Calculated properties

Compound  Space group  System  Functional  Remark  Result
bare amorphous InGaZnO4  -  surface Ga atom (bonded to 4 O, and to Cl of the adsorbate; 2.1 Å below the adsorbate-free surface's top heavy atom) beside intact adsorbed ZrCl4, coverage 0.86 per nm²  PBEsol ΔSCF on r²SCAN+rVV10 geometries  its lab check passed, but had no case like this; one small patch, and a learned potential made the glass; its calibration, in a metal, may not carry over  Ga 2p3/2 binding energy (referenced to the vacuum level of the adsorbate-free surface, calibrated to one measured line) 1123.29 eV
cubic diamond (carbon)  -  Niᵢ, in the lowest form on its migration path  DFT (r2SCAN)  this method missed its lab check  relaxation volume ΔV_rel of the 0 charge state 15.8 Å^3
one Pt atom on a free-standing octahedral (1T) PtS₂ monolayer missing one S atom from its upper face  -  -  HSE06+rVV10 on r²SCAN+rVV10 geometries  not checked against measurements  through-sheet diffusion barrier from above, starting at the landing site 3.98 eV; Ea for penetration of the sheet from below, from the landing site 1.92 eV
clean Ru(0001) surface  -  Ti atom (in C6H18N3Ti; bonded to 3 N, and to 3 Ru of the surface) of the adsorbed product of the step Ti(NMe2)4 → Ti(NMe2)3* + NMe2*, coverage 0.99 per nm²  RPBE ΔSCF on r²SCAN+rVV10 geometries  its lab check passed, but had no case like this; its calibration, in a metal, may not carry over; the product may have lower forms; less sure for a transition metal in a compound  Ti 2p3/2 BE (vs. EF, one-point calibration to experiment) 454.54 eV
bare CoSi2(111), ending in a Si-Co-Si trilayer  -  O atom (in C4CoO4; bonded to C; O-C 1.15 Å; one of 6 alike) of reacted Co2(CO)8 (split into 2 × C4CoO4 (on Co and Si)), coverage 0.91 per nm²  PBEsol ΔSCF on r²SCAN+rVV10 geometries  not checked against measurements; other products may be lower  chemical shift ΔEb of the O 1s photoelectron line against its mean position for the different C-bonded O atoms in Co₂(CO)₈ vapour, on adding the substrate's work function before adsorption -1.96 eV
a 3-layer stack of BN in Ab Bc Ca stacking  -  sites lettered from the bottom, anions in capitals  optB86b-vdW  not checked against measurements  calculated VBM–CBM gap 4.22 eV
gaseous GaH(NH2)2  -  name: diamidohydridogallium  ωB97X-D3(BJ)  -  distance from central Ga to ligand H 1.552 Å; distance from central Ga to ligand N 1.818 Å; hydrogen–gallium–nitrogen angle 121 deg; bond angle ∠(N–Ga–N) 117 deg
the Σ3 (11-1)/(-1-15)[1-10] asymmetric tilt grain boundary in fcc Al  -  -  DFT (r2SCAN)  not checked against measurements; the work of separation may be too high  work of separation 1.54 J m-2
OH/NH-covered β-Si₃N₄(0001), with 6.0 OH nm⁻² and 6.0 NH nm⁻²  -  methoxo(methyl)bis(methylcyclopentadienyl)hafnium adsorbed, 1.50 nm² cell  HSE06-D3(BJ)//r²SCAN+rVV10  not checked against measurements; the slab has a lower form  molecular adsorption energy (negative if bound) -1.18 eV
gaseous AlMe2(iPr)  -  name: isopropyldimethylaluminium  binary-encounter-Bethe (BEB) theory on Hartree-Fock orbitals with an ωB97M-V threshold  not checked against measurements  70 eV total electron ionisation (EI) cross-section 17.5 Å²; 100 eV total electron ionisation (EI) cross-section 16.8 Å²; 200 eV total electron ionisation (EI) cross-section 13.0 Å²; 500 eV total electron ionisation (EI) cross-section 7.49 Å²; 1000 eV total electron ionisation (EI) cross-section 4.50 Å²
molybdenum phosphide  P-6m2, No. 187  substrate-free layer, 0.56 nm thick, parallel to the (10-10) plane, 4 atomic layers, unlike faces with the top one P-terminated  PBEsol + non-self-consistent spin-orbit coupling on rescaled r²SCAN geometries  -  density of states at the Fermi level 0.561 states/(eV atom)
H2 adsorbed on Mo(110) precovered with 1.1 C6H6 per nm²  -  1.75 nm² cell  rev-vdW-DF2  this method missed its lab check on clean surfaces; it may split as it lands; the clean surface's cell may differ in width  shift in adsorption energy vs. the clean surface (positive if weaker) 0.00 eV
one Ag atom on free-standing intact monolayer h-BN under 6% biaxial tension  -  -  RPBE on r²SCAN+rVV10 geometries  not checked against measurements  permeation barrier across the sheet, referenced to the landing site 6.78 eV
amorphous In-Zn oxide (In:Zn = 5:1)  -  O atom (bonded to 3 In and 1 Zn; 3.21 Å from the defect) at an O vacancy holding one H (charge +1; as H on metal; the missing O was bonded to 4 In and 1 Zn; nearest metals Zn at 1.9 Å, In at 2.4 Å, In at 2.6 Å, In at 2.8 Å and In at 2.8 Å)  HSE06 on r²SCAN geometries  such values missed their lab check; a learned potential made the glass  C_Q (e²qQ/h) of ¹⁷O -2.85 MHz
bond cleavage in gaseous BClBr₂⁻ yielding BClBr⁻ and a neutral Br atom  -  -  ωB97M-V//ωB97X-D3(BJ)  not checked against measurements  dissociation energy at 0 K 3.36 eV
ruthenium aluminide  Pm-3m, No. 221  substrate-free layer, 1.48 nm thick, parallel to the (110) plane, 7 atomic layers  PBEsol on rescaled r²SCAN geometries  functionals differ widely on its moments  density of states at the Fermi level 0.808 states/(eV atom)